Crystal, Space group, Case, Theory, Remark, Result
Cu2CdSnO4, P-3m1, under biaxial strain of +0.5% in the (10-10) plane, PBEsol, doubtful, magnetic moment 0.07 μ_B/atom
GaBS2, P-6m2, -, LDA, -, lowest q = 0 optical phonon frequency ν_opt (minus sign if imaginary) 30.12 cm^-1